With r²SCAN, we obtain for an O vacancy near the interface of amorphous ZrO2 on amorphous Al2O3 (5.4 Å into the amorphous ZrO2 from interface 1) (remark: one site in one model; shallow levels aren't counted; a lower structure may be missing) a most stable defect charge state with the Fermi energy at the amorphous ZrO<sub>2</sub> valence-band edge of 2 e and a charge state of lowest formation energy at the conduction band minimum of amorphous ZrO<sub>2</sub> of 0.00 e.